Calculated properties

| Crystal | Symmetry | Case | Theory | Remark | Result |
|---|---|---|---|---|---|
| O-deficient site (V_O) with 2 F added, close to the a-Al2O3/a-In3GaZn2O8 interface | - | distance from interface 2 into the amorphous In3GaZn2O8: 0.6 Å | HISS | one site in one model; a lower structure may be missing; not checked against measurements | E_reaction (passivation, F2 reservoir) at EF = E_midgap of amorphous In3GaZn2O8, negative for exothermic -6.11 eV; energy change on passivating with 2 HF and liberating H2 (negative if exothermic), EF at mid-gap of amorphous In3GaZn2O8 -0.03 eV |
| alpha-Al2O3 | R-3c | Ru_i, total magnetization (μB): 0 for q = +2, 1 for q = +1 | HSE06 | such energies were too low in their lab check | Eem for electron capture at q = +2 (vertical, if radiative) 0.98 eV; vertical optical transition energy for electron ionization at q = +1 4.46 eV; vertical emission energy for radiative capture of a hole by the defect in charge state +1 3.65 eV; optical ionization energy (vertical) for hole detrapping from charge +2 7.13 eV |
| cubic Mg1 O1 | Fm-3m | (110)[1-10] shear loading, all other σij = 0 | r2SCAN | - | Mg-O bond length (most elongated bond of this type) under a shear strain of 0% 2.098 Å; Mg-O bond length (most elongated bond of this type) under a shear strain of 1.4% 2.113 Å; Mg-O bond length (most elongated bond of this type) under a shear strain of 3.5% 2.137 Å; Mg-O bond length (most elongated bond of this type) under a shear strain of 7% 2.182 Å; Mg-O bond length (most elongated bond of this type) under a shear strain of 10.5% 2.232 Å; Mg-O bond length (most elongated bond of this type) under a shear strain of 14% 2.287 Å |
| gas-phase dissociative ionization e⁻ + ZnMe(OiPr) → ZnMe + OiPr⁺ (rearranged) + 2 e⁻ | - | - | r2SCAN-D4//ωB97X-D3(BJ) | not checked against measurements | thermochemical threshold at 0 K 9.33 eV |
| amorphous SiO2 surface bearing 4.1 OH per square nanometer | - | etch step (*O)SiCl3 + HCl(g) + H2O(g) → *OH + H2O(g) + SiCl4(g) (HCl breaking the last Si-O back bond, with H2O as the proton's relay; once the site has reacted with 2 HCl), central Si with r(Si–O) = 1.61 Å and r(Si–Cl) = 2.01, 2.03, 2.04 Å before reaction, scissile bond 1.61 Å, A_cell = 1.45 nm² | HSE06-D3(BJ)//r2SCAN+rVV10 | one patch of a glass that a learned potential made; one site of one small amorphous model; the surface is metastable, as it has a lower form | theoretical Eg of the thin slab before reaction, surface states included 7.50 eV; E_HOMO (slab, before reaction, vs. vacuum) -9.00 eV; energy of the lowest unoccupied state of the initial slab, referenced to vacuum -1.50 eV; theoretical band gap Eg of the thin slab after reaction (surface states included, any gas-phase product removed) 7.56 eV; highest occupied orbital energy ε_HOMO of the slab relative to E_vac (post-step, any volatile product removed) -8.95 eV; lowest unoccupied energy level of the slab relative to vacuum after the reaction step and removal of any gaseous product -1.39 eV |
| non-crystalline InGaZnO4 | - | Zn atom (bonded to 4 O; 2.81 Å from the defect) at an O vacancy holding two H (charge +2; as one H on metal and a hydroxyl; the missing O was bonded to 3 In and 1 Zn; nearest metals In at 2.0 Å, In at 2.3 Å, In at 2.4 Å, Zn at 2.4 Å and Zn at 3.0 Å) | HSE06 on r2SCAN geometries | such values missed their lab check; a learned potential made the glass | C_Q(⁶⁷Zn) 28.9 MHz |
| single Ga atom on suspended single-layer 1H-WSe2 with one V_Se in the top face | - | as adsorbed, incident from above, supercell with 80 atoms in the sheet | HSE06+rVV10 on r2SCAN+rVV10 geometries | - | HOMO energy referenced to vacuum at the atom-bearing face -5.47 eV; bottom empty electronic level, measured from the vacuum level on the side where the atom sits -4.25 eV |
| the reaction CH2CHCH* → CHCHCH* + H* on Si-terminated CoSi2(111) | - | - | rev-vdW-DF2 | - | breaking C-H bond distance at the TS 1.64 Å; magnitude of the imaginary frequency at the transition state in the rigid-slab approximation 666 cm-1; Q_ads^TS (Bader, net) -1.46 e; ZPE difference between transition state and initial state -0.17 eV |
| InGaZnO4 (space group R3m) doped with 1.4×10²¹ cm⁻³ Si on 11.1% of the Ga sites | - | layered Ga/Zn ordering, periodically repeated neutral impurities, r2SCAN lattice of the pure host crystal, spin-orbit coupling not included | LAK on r2SCAN geometries | the same calculation in HSE06 missed its lab check | theoretical bandgap shift of the undoped host with the same number of added electrons and a uniform compensating background 0.017 eV; blue shift of the absorption edge of the undoped host at the same electron concentration in jellium 1.343 eV; optical effective mass of the undoped host with the same number of electrons added in a jellium background 0.465 m_0; unscreened plasma frequency of the undoped host with the same number of electrons in a jellium background 2.01 eV |
| Cu2O(100) with 5.6 bridging OH per 100 Å² (model for the native oxide on copper) | - | H2 adsorbed on a full inhibitor layer of ethanol (bound by EtOH + OH* → C2H5O* + H2O; 5.6 per nm²), supercell area 1.43 nm², p_gas = 10 Pa | transition-state theory on rev-vdW-DF2//r2SCAN+rVV10 | r2SCAN+rVV10 missed its lab check on layers' densities and losses | log10 θ_mol,eq (fractional, non-reactive) at 250 °C -6.8 |
| amorphous HfO2 surface bearing 6.7 OH groups per nm² | - | butanal adsorbed, supercell area 1.19 nm², p_gas = 10 Pa | transition-state theory on r2SCAN+rVV10 | not checked against measurements; one patch of a glass that a learned potential made | log10 θ_mol,eq (fractional, non-reactive) at 250 °C -2.7 |
| cyclo[C(C(C)(CH3))CHCHC(CH2)CHCH]* + O* → cyclo[C(C(C)(CH3))CHCC(CH2)CHCH]* + OH* on Ru(0001) | - | - | optB88-vdW//rev-vdW-DF2 | the same calculation in rev-vdW-DF2 missed its lab check | activation energy relative to the separately adsorbed reactants 1.90 eV |